Compound  System  Method  Remark  Stable charge state q at EF = EV (GaN) [e]  Stable defect charge state at EF = EC of GaN [e]
Ga_Si near the interface of the Si3N4-capped polar faces of GaN  Si3N4/GaN interface #1 (Ga-polar, (0001)), 1.7 Å on the amorphous Si3N4 side, bonded to 4 N  TASK  one site in one model; shallow levels aren't counted  0.00  -1